Relaxed structures from a DFT study of the reaction N2H4* + I* → NH2NH* + HI* on Mo(321) precovered with 5.4 I per nm²

They can include metastable forms and reference structures, such as a clean host or a free molecule. Learned potentials proposed many of the starting structures, and made any amorphous part.

A slab (I6Mo66), relaxed in rev-vdW-DF2 with the first 30 atoms held:
72
Lattice="9.9571 0 0 -1.9914 11.1768 0 0 0 27.5" pbc="T T F"
Mo 0 0 6
Mo 7.966 1.863 6
Mo 5.974 3.726 6
Mo 3.983 5.588 6
Mo 1.991 7.451 6
Mo 0 9.314 6
Mo 2.987 0.532 6.841
Mo 0.996 2.395 6.841
Mo 8.961 4.258 6.841
Mo 6.97 6.121 6.841
Mo 4.978 7.983 6.841
Mo 2.987 9.846 6.841
Mo 5.974 1.065 7.683
Mo 3.983 2.927 7.683
Mo 1.991 4.79 7.683
Mo 0 6.653 7.683
Mo 7.966 8.516 7.683
Mo 5.974 10.379 7.683
Mo 8.961 1.597 8.525
Mo 6.97 3.46 8.525
Mo 4.978 5.322 8.525
Mo 2.987 7.185 8.525
Mo 0.996 9.048 8.525
Mo -0.996 10.911 8.525
Mo 3.983 0.266 9.366
Mo 1.991 2.129 9.366
Mo 0 3.992 9.366
Mo 7.966 5.854 9.366
Mo 5.974 7.717 9.366
Mo 3.983 9.58 9.366
Mo 6.981 0.808 10.224
Mo 5.005 2.667 10.223
Mo 3.007 4.526 10.217
Mo 1.027 6.372 10.206
Mo -0.972 8.249 10.215
Mo 6.982 10.103 10.223
Mo 0.026 1.308 11.047
Mo 8.007 3.172 11.047
Mo 6.025 5.038 11.057
Mo 4.036 6.909 11.081
Mo 2.034 8.766 11.061
Mo 0.03 10.622 11.052
Mo 3.01 1.841 11.89
Mo 1.021 3.707 11.927
Mo -0.946 5.575 11.867
Mo 6.984 7.449 11.911
Mo 4.984 9.325 11.902
Mo 2.982 11.17 11.853
Mo 4.02 4.199 12.727
Mo 0.014 7.963 12.713
Mo 7.978 0.494 12.759
Mo 6.03 2.364 12.759
Mo 2.027 6.089 12.758
Mo 7.928 9.807 12.778
Mo 1.005 1.041 13.472
Mo 9.003 2.926 13.494
Mo 6.991 4.814 13.469
Mo 5.012 6.74 13.473
Mo 2.983 8.581 13.52
Mo 0.979 10.313 13.494
Mo 3.97 1.548 14.239
Mo 1.915 3.44 14.276
Mo -0.041 5.409 14.322
Mo 8.026 7.102 14.268
Mo 3.972 10.913 14.272
Mo 6.002 9.059 14.408
I 5.174 3.832 15.485
I 2.217 6.745 15.61
I 2.184 0.148 16.01
I -0.267 3.39 16.273
I 5.125 10.801 16.696
I 7.164 7.689 16.752
